crystal & space group & system & method & result \\
\hline
tetragonal Li$_2$O & P4$_2$/mnm & -1.5% [100] uniaxial strain & vdW-DF-C09 & energy difference ΔE with respect to the unstrained lattice 0.091 meV per atom; uniaxial stress (tension positive) -0.183 GPa \\
orthorhombic Ga$_3$BNP$_3$ & Amm2 & - & PET-OMAD-S (machine-learned potential) & formation energy from the elements -0.32 eV per atom \\
cubic As$_4$SiS$_8$ & F-43m & at 2 GPa & PBEsol & static relative permittivity 23.5 \\
FePt4 & I4/m & - & MACE-MPA-0 (machine-learned potential) & frequency of the lowest Γ-point optical mode (negative values denote imaginary frequencies) 86.49 cm^-1 \\
orthorhombic Nb$_2$Ti$_2$CN$_3$ & Imm2 & - & PBEsol & density of electronic states g(E) within roughly 0.2 eV on either side of the Fermi level 0.394 states/eV per atom; Hill-averaged shear modulus G$_H$ 189.8 GPa; VRH Young's modulus 473.1 GPa; VRH Poisson's ratio 0.246; longitudinal sound velocity v$_l$ (polycrystalline) 9.028 km/s; shear sound speed (polycrystalline) 5.239 km/s \\
Ba3SiO & Imma & - & PBEsol & formation energy from the elements -1.29 eV per atom \\
orthorhombic Cd$_2$OSe & Pnma & - & HSE06 & calculated minimum direct band gap 0.406 eV \\
trigonal Sn$_2$SrS$_3$ & P-3m1 & - & TM & volume 25.4 Å^3/atom \\
orthorhombic Mg$_2$CaSe$_3$ & Immm & - & PBEsol & bulk modulus B 59 GPa \\
monoclinic Sc$_3$Se$_2$S$_2$ & C2/m & biaxial ε$_∥$ = +1%, (001) plane & r2SCAN+SOC & calculated band gap E$_g$ 0.00 eV \\
monoclinic Sn$_3$GeS$_4$ & Pm & - & rVV10 & hole eff. mass (directional harmonic avg.) 0.402 m_0; Hill-averaged shear modulus G$_H$ 18.07 GPa; VRH Young's modulus 45.46 GPa; VRH Poisson's ratio 0.258 \\
MoPd3 & Pmm2 & - & PBEsol & density of electronic states g(E) within roughly 0.2 eV on either side of the Fermi level 1.120 states/eV per atom; ⟨v$_F$⟩ 3.010 10⁵ m/s; Hill-averaged shear modulus G$_H$ 73.83 GPa; VRH Young's modulus 200.5 GPa; unscreened plasma energy averaged over polarisation directions 4.994 eV; ρ$_{0λ}$ averaged over transport directions 7.073 10⁻¹⁶ Ω m² \\
tetragonal ZnSc$_2$GeN$_4$ & I-4 & - & HSE06 & calculated band gap E$_g$ 3.98 eV \\
PdPtAgGa & I4/mmm & - & r2SCAN & density of electronic states g(E) within roughly 0.4 eV on either side of the Fermi level 0.260 states/eV per atom; ω$_{max}$(Γ) of the simulation cell 223.7 cm^-1; Pt$_2$AgGa–Pd$_2$AgGa mixing energy (P4/mmm endmembers as reference) -15.60 meV per atom \\
monoclinic GaAlInSc$_2$N$_5$ & Cm & - & LDA & hole eff. mass (directional harmonic avg.) 0.639 m_0 \\
trigonal InB$_3$P$_3$Sb & P3m1 & - & PBEsol & frequency of the lowest Γ-point optical mode (negative values denote imaginary frequencies) 54.99 cm^-1 \\